According to MACE-MPA-0 (machine-learned potential), SnAu$_2$Mg (space group No. 225) has a stiffness matrix element C11 of 69.31 GPa, a stiffness matrix element C12 of 72.15 GPa and a stiffness matrix element C44 of 8.22 GPa. According to EAM (force field), AlCu$_2$Pt (space group No. 216) has a stiffness matrix element C11 of 135.2 GPa, a stiffness matrix element C12 of 136.6 GPa and a stiffness matrix element C44 of 71.72 GPa.